Simulation summary

crystal; space group; case; observed; method; remark; result
VIr3; I4/mmm; -; -; optB88-vdW; doubtful: it includes the strain energy of another functional's geometry; formation energy per atom -0.39 eV/atom
Pb2SeTe; R-3m; (11-20) face, 6.7 Å film; -; PET-OMAD-S (machine-learned potential); -; surface energy γ 0.55 J/m2
V2CN; P4/mmm; B_C, 1 in 8; -; r2SCAN meta-GGA; -; density of states within about 0.4 eV of the Fermi energy 0.650 states/eV per atom
epsilon-Cu3Sn; Pmmn; (100) face, 8.5 Å film; -; DFT (PBE); doubtful: it includes the strain energy of another functional's geometry; surface energy γ 0.76 J/m2
SnPtS4; C2/m; freestanding sheet, 1 layer; -; MS2; -; calculated min. direct gap 2.106 eV
CsCl-type TlI; Pm-3m; (110) face, 5.9 Å film; TlI (Cmcm): ionisation energy = 5.6 eV (p-type); HSE06@PBE; -; ionization potential (IP) 6.00 eV
MgZn3S4; P-43m; -; -; DFT (PBEsol); -; mean atomic volume 20.0 Å³/atom
TiNbS4; Cmmm; (010) face, 8.4 Å film; -; DFT (PBEsol); -; surface energy γ 0.37 J/m2
SnCuS2; P4mm; freestanding sheet, 3 layers; -; rev-vdW-DF2; doubtful; energy of cleavage 0.61 J/m2
B2 AlPt; Pm-3m; (110) face, 6.5 Å film; -; DFT (PBEsol); -; workfunction 4.84 eV
AlBNP; Cm; (010) face, 4.6 Å film; -; DFT-LDA; -; workfunction 4.44 eV
Rb4PCl; Pmn21; -; -; DFT (PBEsol); without LO-TO splitting; highest optical phonon frequency at Γ 170 cm⁻¹
cubic SnO2; Pa-3; (001) face, 5.1 Å film; -; DFT (PBEsol); -; surface energy γ 1.49 J/m2
Cu; -; (110) face, 5.1 Å film; Cu (Fm-3m): mean surface energy = 1.72 J/m² (at melting point); SevenNet-0 (machine-learned potential); -; surface energy γ 1.55 J/m2
NiCu5; C2/m; -; -; SevenNet-0 (machine-learned potential); -; formation energy per atom 0.02 eV/atom
TaNb3N4; Imm2; (100) face, 5.9 Å film; -; DFT (PBEsol); -; surface energy γ 2.89 J/m2
YbTe; -; (001) film, about 12 Å thick, with Pb for the outermost Yb; -; DFT (PBEsol); 4f levels left out; ionization potential (IP) 4.28 eV
wurtzite AlP; -; -; AlP (phase not stated): band gap = 2.45 eV (approximate); PBE+D3(BJ); -; "calculated widest band gap in the vicinity of the Fermi level 1.936 eV; calculated occupied-unoccupied gap 1.936 eV"
MgHgSe2; R3m; (11-20) face, 6.4 Å film; -; HSE06@PBE; -; calculated min. direct gap 2.227 eV
AgCuIn4; I422; Pt_Ag, 1 in 4; -; DFT (PBEsol); -; density of states within about 0.4 eV of the Fermi energy 0.371 states/eV per atom
zinc-blende SiGe; F-43m; -; -; DFT-LDA; -; "polycrystalline shear modulus in the Voigt-Reuss-Hill approximation 62.42 GPa; Hill-averaged Young's modulus 150.7 GPa; ΔE_mix vs. Fd-3m Si and Fd-3m Ge 20.94 meV per atom; polycrystalline Poisson's ratio ν (Hill average) 0.207; longitudinal wave velocity of the polycrystalline aggregate 6.451 km/s; polycrystalline shear wave velocity 3.920 km/s"
Hf2GeSiO8; I-4; -; -; SevenNet-l3i5 (machine-learned potential); -; "polycrystalline shear modulus in the Voigt-Reuss-Hill approximation 90.09 GPa; Hill-averaged Young's modulus 238.5 GPa; elastic stiffness constant C11 386.3 GPa; elastic stiffness constant C12 182.8 GPa; elastic stiffness constant C13 147.6 GPa; elastic stiffness constant C33 318.5 GPa"
SnSSe; P3m1; freestanding sheet, 3 layers; -; PBE+D3(BJ); doubtful; ionization potential (IP) 6.27 eV
C54 TiSi2; Fddd; -; formation enthalpy = -42.9 kcal/mol (298 K); DFT (PBE); doubtful: it includes the strain energy of another functional's geometry; formation energy per atom -0.55 eV/atom